- spinel MgRh2O4 [Fd-3m]: DFT-r2SCAN self-trapping energy E_ST for electrons 0.02 eV, self-trapped electron level depth 0.88 eV